Simulation summary

Compound  Symmetry  Case  Method  Remark  Result
PtClBr  -  sheet, two layers, parallel, Br over Br  PBE+D3(BJ)  -  average nearest-neighbor distance 2.569 Å; center-to-center interlayer distance 5.052 Å
AgAu intermetallic  P4/mmm, tetragonal  1/1 superlattice  DFT (PBEsol)  doubtful  average nearest-neighbor distance 2.843 Å
ordered Na0.5Li0.5SbSe2  Pmm2, orthorhombic  3/3 superlattice  r2SCAN meta-GGA  doubtful: differences from other cells or methods may come from unequal k-meshes, smearings or other settings  average nearest-neighbor distance 2.795 Å
ordered Cd0.75Zn0.25Te0.25S0.25Se0.5  Pm, monoclinic  3/3 superlattice  DFT (PBEsol)  doubtful: the cells may differ in a second way, such as a distortion that only some of them made, so their differences needn't come from the stated change  average nearest-neighbor distance 2.518 Å
cadmium fluoride (CdF2)  -  isolated sheet, bilayer, 180° twist, F on top of Cd  PBE+D3(BJ)  -  average nearest-neighbor distance 2.272 Å